| formula | symmetry | case | functional | result | measured |
|---|---|---|---|---|---|
| Fe3GaAl | R-3m, no. 166 | - | r2SCAN | formation energy per atom -0.07 eV/atom | - |
| Cu2MgZrO4 | C2/m, no. 12 | - | r2SCAN | volume 12.6 Å³/atom | - |
| ScCuBe4(201) slab | Cmmm, no. 65 | - | PBEsol | work function Φ 4.29 eV | - |
| NaCa2Bi3 | P-62m | - | rev-vdW-DF2 | volume 34.9 Å³/atom | - |
| calcia(11-24) slab | P63/mmc, no. 194 | - | r2SCAN | E_surf 1.33 J/m2 | CaO (Fm-3m): mean surface energy = 1.31 J/m² (298 K, surface enthalpy) |
| HgBe4TeSe3 | R3m | temperature: 300 | Boltzmann equation in PET-MAD, on a structure that the potential relaxed and DFT didn't | mean LTC at 300 K (phonon Boltzmann equation, machine-learned force field) 14.19 W/mK; largest principal value of the lattice thermal conductivity tensor at 300 K (machine learning interatomic potential, phonon BTE) 19.41 W/mK; lattice thermal conductivity along the least conductive direction at 300 K (BTE, machine-learned potential) 3.75 W/mK; ratio of maximum to minimum directional lattice thermal conductivity at 300 K from the Boltzmann transport equation with a machine learning interatomic potential 5.17; orientation-averaged phonon thermal conductivity at 300 K excluding phonon-isotope scattering (BTE with MLIP force constants) 17.47 W/mK; average fractional linewidth Γ/ω at T = 300 K from the phonon BTE with an ML potential 0.52 % | - |
| calcite-type scandium orthoborate | - | - | r2SCAN | computed lowest direct bandgap 4.81 eV | - |
| Tl2Ni2O7 | Fd-3m, no. 227 | temperature: 900 | a constant relaxation time in r2SCAN+U with spin-orbit coupling | Seebeck coefficient α (no doping, 900 K) -54 μV/K | - |
| HgZnSe2 | I-42d | - | HSE06 | computed lowest direct bandgap 0.94 eV; mass density 6.75 g/cm^3 | - |
| YRhSe2S | Pnma, no. 62 | - | HSE06+D3 | formation energy per atom -1.52 eV/atom | - |
| BaGe2TeSe4 | I4122, no. 98 | - | G0W0 from r2SCAN (with r2SCAN's spin-orbit coupling added) | computed min. direct gap (G0W0, incl. SOC) 2.09 eV; computed direct QP gap minus fundamental QP gap (G_0W_0, SOC included) 0.00 eV | - |
| KTb2AgSe4 | Cmcm, no. 63 | - | r2SCAN+rVV10 | formation energy per atom -1.73 eV/atom | - |
| BaSr2H6 | P-3m1, no. 164 | - | HSE06+D3 | magnetic moment per atom 0.00 μB per atom | - |
| Ba5Bi6 | Fdd2, no. 43 | - | HSE06 | computed bandgap energy 0.79 eV | - |
| SbAsTe3 | R3m, no. 160 | temperature: 300 | Boltzmann equation in r2SCAN+rVV10 | r2SCAN BTE mode-averaged phonon linewidth normalized by frequency at 300 K 12.90 % | - |
| YWN3 | Pna21, no. 33 | - | r2SCANh | ε(0) 47.5 | - |
| MoRuB4 | Pmmn, no. 59 | - | r2SCAN | mass density 7.28 g/cm^3; decomposition energy ΔEd (compound minus competing phases) 18 meV per atom; atomisation energy per atom 6.48 eV/atom; Fermi-level density of states 0.19 per eV per atom | - |
| full-Heusler Ru2TiGe | - | - | r2SCAN | magnetic moment per atom 0.00 μB per atom | - |
| Be2VBO6 | C2, no. 5 | - | Slack's formula on r2SCAN's elastic constants | lattice thermal conductivity at 300 K from the Slack model 19.0 W/mK | - |
| Ba2CeThAs4 | Imma | temperature: 600, bands: hse06, carriers: holes, doping: 19 | strained cells' levels (r2SCAN, without spin-orbit coupling) | DP constant for holes 2.1 eV | - |
| Na3LiBe2F8 | C2/m, no. 12 | element: Li | a learned potential, harmonic, on a structure that the potential relaxed and DFT didn't | minimum optical mode frequency at Γ from a machine-learning force field (MLFF, imaginary modes negative) -37 1/cm; highest zone-centre mode wavenumber from an ML force field neglecting LO/TO splitting 935 1/cm; lowest phonon frequency at cell-doubling wavevectors from a machine-learning potential (negative if imaginary) -48 1/cm; wavenumber of the largest imaginary mode from a machine-learned force field (written as negative, 0 if absent) -48 1/cm; phonon ω_max (MLIP) 976 1/cm | - |
| MnCoGe2 | P21, no. 4 | - | r2SCAN | mass density 8.27 g/cm^3; decomposition energy ΔEd (compound minus competing phases) 169 meV per atom; atomisation energy per atom 3.94 eV/atom; Fermi-level density of states 0.48 per eV per atom | - |
| indium(III) nitride | Pnma, no. 62 | - | Meep, on r2SCAN with the gap of HSE06 | wire-grid PER at 193 nm 34.8 dB; 193 nm transmittance as a wire-grid polarizer 29 % | - |
| NaMo2N3 | P63/mmc, no. 194 | - | r2SCAN+rVV10 | mass density 6.85 g/cm^3; atomisation energy per atom 5.30 eV/atom; Fermi-level density of states 0.218 per eV per atom | - |